Relaxed structures from a DFT study of a single Al adatom on Al(111) with Mg in a quarter of its top layer

They can include metastable forms and reference structures, such as a clean host or a free molecule. Learned potentials proposed many of the starting structures, and made any amorphous part.

A clean slab (Al60Mg4), relaxed in r2SCAN+rVV10 with the first 32 atoms held:
64
Lattice="11.284 0 0 5.642 9.7722 0 0 0 22.4" pbc="T T F"
Al 1.411 0.814 2
Al 4.232 0.814 2
Al 7.053 0.814 2
Al 9.874 0.814 2
Al 2.821 3.257 2
Al 5.642 3.257 2
Al 8.463 3.257 2
Al 11.284 3.257 2
Al 4.232 5.701 2
Al 7.053 5.701 2
Al 9.874 5.701 2
Al 12.695 5.701 2
Al 5.642 8.144 2
Al 8.463 8.144 2
Al 11.284 8.144 2
Al 14.105 8.144 2
Al 2.821 1.629 4.303
Al 5.642 1.629 4.303
Al 8.463 1.629 4.303
Al 11.284 1.629 4.303
Al 4.232 4.072 4.303
Al 7.053 4.072 4.303
Al 9.874 4.072 4.303
Al 12.695 4.072 4.303
Al 5.642 6.515 4.303
Al 8.463 6.515 4.303
Al 11.284 6.515 4.303
Al 14.105 6.515 4.303
Al 7.053 8.958 4.303
Al 9.874 8.958 4.303
Al 12.695 8.958 4.303
Al 15.515 8.958 4.303
Al 0.009 0.005 6.587
Al 2.812 0.005 6.587
Al 5.651 0.005 6.587
Al 8.454 0.005 6.587
Al 1.411 2.433 6.587
Al 4.231 2.443 6.583
Al 7.053 2.433 6.587
Al 9.873 2.443 6.583
Al 2.83 4.891 6.587
Al 5.633 4.891 6.587
Al 8.472 4.891 6.587
Al 11.275 4.891 6.587
Al 4.232 7.319 6.587
Al 7.053 7.329 6.583
Al 9.874 7.319 6.587
Al 12.695 7.329 6.583
Al 4.231 0.82 8.88
Al 9.873 0.82 8.88
Al 2.826 3.255 8.88
Al 5.637 3.255 8.88
Al 8.468 3.255 8.88
Al 11.279 3.255 8.88
Al 7.053 5.706 8.88
Al 12.695 5.706 8.88
Al 5.647 8.141 8.88
Al 8.458 8.141 8.88
Al 11.289 8.141 8.88
Al 14.1 8.141 8.88
Mg 1.411 0.814 9.23
Mg 7.053 0.814 9.23
Mg 4.232 5.701 9.23
Mg 9.874 5.701 9.23

A clean slab (Al60Mg4), relaxed in PBEsol with the first 32 atoms held:
64
Lattice="11.3542 0 0 5.6771 9.833 0 0 0 22.5393" pbc="T T F"
Al 1.419 0.819 2.012
Al 4.258 0.819 2.012
Al 7.096 0.819 2.012
Al 9.935 0.819 2.012
Al 2.839 3.278 2.012
Al 5.677 3.278 2.012
Al 8.516 3.278 2.012
Al 11.354 3.278 2.012
Al 4.258 5.736 2.012
Al 7.096 5.736 2.012
Al 9.935 5.736 2.012
Al 12.774 5.736 2.012
Al 5.677 8.194 2.012
Al 8.516 8.194 2.012
Al 11.354 8.194 2.012
Al 14.193 8.194 2.012
Al 2.838 1.639 4.33
Al 5.677 1.639 4.33
Al 8.516 1.639 4.33
Al 11.354 1.639 4.33
Al 4.258 4.097 4.33
Al 7.096 4.097 4.33
Al 9.935 4.097 4.33
Al 12.774 4.097 4.33
Al 5.677 6.555 4.33
Al 8.516 6.555 4.33
Al 11.354 6.555 4.33
Al 14.193 6.555 4.33
Al 7.096 9.014 4.33
Al 9.935 9.014 4.33
Al 12.774 9.014 4.33
Al 15.612 9.014 4.33
Al 0.012 0.007 6.618
Al 2.826 0.007 6.618
Al 5.689 0.007 6.618
Al 8.503 0.007 6.618
Al 1.419 2.444 6.618
Al 7.096 2.444 6.618
Al 4.258 2.458 6.609
Al 9.935 2.458 6.609
Al 2.851 4.924 6.618
Al 5.665 4.924 6.618
Al 8.528 4.924 6.618
Al 11.342 4.924 6.618
Al 4.258 7.361 6.618
Al 7.096 7.375 6.609
Al 9.935 7.361 6.618
Al 12.774 7.375 6.609
Al 4.258 0.826 8.911
Al 9.935 0.826 8.911
Al 2.844 3.275 8.911
Al 5.672 3.275 8.911
Al 8.521 3.275 8.911
Al 11.349 3.275 8.911
Al 7.096 5.742 8.911
Al 12.774 5.742 8.911
Al 5.683 8.191 8.911
Al 8.51 8.191 8.911
Al 11.36 8.191 8.911
Al 14.187 8.191 8.911
Mg 1.419 0.819 9.287
Mg 7.096 0.819 9.287
Mg 4.258 5.736 9.287
Mg 9.935 5.736 9.287

A clean slab (Al60Mg4), relaxed in RPBE with the first 32 atoms held:
64
Lattice="11.4993 0 0 5.7497 9.9587 0 0 0 22.8274" pbc="T T F"
Al 1.437 0.83 2.038
Al 4.312 0.83 2.038
Al 7.187 0.83 2.038
Al 10.062 0.83 2.038
Al 2.875 3.32 2.038
Al 5.75 3.32 2.038
Al 8.625 3.32 2.038
Al 11.499 3.32 2.038
Al 4.312 5.809 2.038
Al 7.187 5.809 2.038
Al 10.062 5.809 2.038
Al 12.937 5.809 2.038
Al 5.75 8.299 2.038
Al 8.624 8.299 2.038
Al 11.499 8.299 2.038
Al 14.374 8.299 2.038
Al 2.875 1.66 4.385
Al 5.75 1.66 4.385
Al 8.625 1.66 4.385
Al 11.499 1.66 4.385
Al 4.312 4.149 4.385
Al 7.187 4.149 4.385
Al 10.062 4.149 4.385
Al 12.937 4.149 4.385
Al 5.75 6.639 4.385
Al 8.624 6.639 4.385
Al 11.499 6.639 4.385
Al 14.374 6.639 4.385
Al 7.187 9.129 4.385
Al 10.062 9.129 4.385
Al 12.937 9.129 4.385
Al 15.812 9.129 4.385
Al 0.013 0.007 6.693
Al 2.862 0.007 6.693
Al 5.762 0.007 6.693
Al 8.612 0.007 6.693
Al 1.437 2.475 6.693
Al 4.312 2.49 6.689
Al 7.187 2.475 6.693
Al 10.062 2.49 6.689
Al 2.887 4.987 6.693
Al 5.737 4.987 6.693
Al 8.637 4.987 6.693
Al 11.487 4.987 6.693
Al 4.312 7.455 6.693
Al 7.187 7.469 6.689
Al 10.062 7.455 6.693
Al 12.937 7.469 6.689
Al 4.312 0.837 9.017
Al 10.062 0.837 9.017
Al 2.881 3.316 9.017
Al 5.743 3.316 9.017
Al 8.631 3.316 9.017
Al 11.493 3.316 9.017
Al 7.187 5.816 9.017
Al 12.937 5.816 9.017
Al 5.756 8.295 9.017
Al 8.618 8.295 9.017
Al 11.506 8.295 9.017
Al 14.368 8.295 9.017
Mg 1.437 0.83 9.393
Mg 7.187 0.83 9.393
Mg 4.312 5.809 9.393
Mg 10.062 5.809 9.393
